Formula & Space group & System & Theory & Result \\
\hline
WC-type niobium nitride & - & [0001] axis strained uniaxially by -1% & PBEsol & mean transverse strain 0.183 % \\
CdIn4As4Te & #160 & - & MACE-MPA-0 (machine-learned potential) & volume 31 Å³ per atom \\
B2PN & - & sheet, uniaxially strained by +1.6% along a shortest lattice vector, transverse dimensions unchanged & PBE & electron affinity 3.2 eV \\
K2LaLuS4 & C2/m & - & MACE-MPA-0 (machine-learned potential) & shear modulus (Hill average) 24.72 GPa; Young's modulus (Hill average) 61.23 GPa; Poisson's ratio (Hill average) 0.238; longitudinal speed of sound in a polycrystal 4.259 km/s; transverse speed of sound in a polycrystal 2.497 km/s; elastic Debye temperature 273.9 K \\
CdZnS2 & P-4m2 & -3% uniaxial strain along [100] & Stillinger-Weber (force field) & lowest optical phonon at the zone centre (negative if imaginary) 131.0 cm⁻¹ \\
lead(II) oxide (PbO) & - & sheet, in the unit cell of SnO & PBE & mean distance to the nearest neighbour 2.306 Å; height between the outermost atoms 2.541 Å; mean distance from the Pb site to its 4 nearest neighbours 2.306 Å \\
Ga3Te4 & #227 & - & r2SCAN & lattice constant a 11.73 Å; density 5.924 g/cm³; mean distance to the nearest neighbour 2.725 Å \\
ordered W0.5Mo0.5S0.75Se1.25 & #156 & pressure: 8 GPa & PBE+D3(BJ) & static dielectric constant 15 \\